Q: What does r²SCAN on r²SCAN+rVV10 geometries give for a surface O atom (bonded to 3 Hf, and to Si of the adsorbate; 1.4 Å below the adsorbate-free surface's top heavy atom) beside intact adsorbed SiH3(NMe2) on hydroxylated monoclinic HfO2(-111), with 2.3 terminal OH and 2.3 bridging OH per nm² (coverage 0.76 per nm²)?
A: The Bader charge of O (ground state) is -1.46 e and the Bader charge of O (with the core hole, counting its charge) is -0.89 e.